DFT results

We ran vdW-DF2 on CF2 on clean W(110) (coverage 0.88 per nm², intact) (remark: at best metastable, as a reacted form is lower in r2SCAN+rVV10) and found that its shortest bond from adsorbate C to surface W is 2.08 Å.
We ran r2SCAN+rVV10 on HfCp2Me2 adsorbed on bare monoclinic WO3(001) (coverage 0.92 per nm², intact) (remark: at best metastable, as a reacted form is lower in r2SCAN+rVV10) and found that its shortest bond from adsorbate C to surface W is 2.74 Å, its largest change in Hf-C bond length on adsorption is 0.052 Å and its largest change in C-H bond length on adsorption is -0.011 Å.